With WC, we obtain for FeSi-type RuSi (space group P2_13) a volume of 13.0 Å³/atom.
Calculations on a sheet of TiSSe with SevenNet-0 (machine-learned potential) yield a mean in-plane Young's modulus of the sheet of 44.70 N/m.
With DFT-PBEsol, we obtain for austenitic GaMnNi2 (-0.75% axial strain in the [111] direction) a magnetic moment of 1.01 μB/atom. As measured, unstrained GaMnNi2 (Fm-3m) has a saturation moment per atom of 1.05 μB.
Calculations on MoSnSe4 (space group P-6m2) with DFT (LDA) yield a density of states within about 0.2 eV of the Fermi level of 0.321 states/eV per atom.
Calculations on L12 NiFe3 with DFT-PBEsol yield a density of states within about 0.2 eV of the Fermi level of 1.415 states/eV per atom, a mean Fermi velocity of 2.595 10⁵ m/s, an elastic constant C44 of 152.8 GPa and a largest spin moment on one atom of 1.820 μB.
Calculations on Zn2CdO3 (space group P6_3mc) (+2.4% uniaxial deformation along [0001], cell otherwise fixed) with DFT-r2SCAN yield a lowest optical phonon at the zone centre (negative if imaginary) of 31.92 cm⁻¹.
With DFT-PBE, we obtain for CrMnLu2C4 (space group Pmmn) a volume of 11.3 Å³/atom.
With DFT (LDA), we obtain for TlI (space group F-43m) a formation energy of -0.62 eV/atom. When TlI (II, Cmcm) is measured, the formation enthalpy is -124 kJ/mol (298 K).
With RPBE, we obtain for TiScC2 (space group R-3m) a density of states within about 0.2 eV of the Fermi level of 0.435 states/eV per atom and a mean Fermi velocity of 5.654 10⁵ m/s.
With DFT (LDA), we obtain for cubic LaCoO3 (space group Pm-3m) (at 5 GPa) (remark: doubtful: the result may owe much to the strain of another method's geometry) a theoretical band gap of 0.00 eV. In experiments on LaCoO3 (perovskite, R-3c) at ambient pressure, the band gap is 0.5 eV (low-spin state, t2g to eg gap).
With DFT-PBEsol, we obtain for HfMg4N4 (space group P-43m) a density of 4.726 g/cm³, a mean distance to the nearest neighbour of 2.104 Å, a lattice constant a of 4.885 Å and a mean distance from the Hf site to its 4 nearest neighbours of 2.135 Å.
Calculations on Mg2AsBr (space group R3m) with vdW-DF-cx yield a volume of 29.4 Å³/atom.
Calculations on BiSbSe3 (space group C2/m) with PBE+D3(BJ) yield a formation energy of -0.29 eV/atom.
Calculations on ordered Cd0.5Zn0.5Te (space group P-4m2) with DFT-PBE (remark: without LO-TO splitting) yield a highest zone-center phonon of 164 cm-1.
Calculations on ordered In0.75Ga0.25P (space group P-43m) (-1% axial strain in the [110] direction) with DFT-PBE yield a lowest optical phonon at the zone centre (negative if imaginary) of 64.88 cm⁻¹.
Calculations on smithsonite (ZnCO3) (space group R-3c) (-2.4% axial strain in the [0001] direction) with DFT-PBEsol yield a lowest optical phonon at the zone centre (negative if imaginary) of 146.0 cm⁻¹, a mean electronic relative permittivity of 3.506, a long-wavelength refractive index (mean over directions) of 1.873 and a birefringence (extraordinary less ordinary index) of -0.266. As measured, unstrained ZnCO3 (R-3c) has a refractive index of 1.7. As measured, unstrained ZnCO3 (smithsonite, R-3c) has a size of the birefringence of 0.23 (at 589 nm).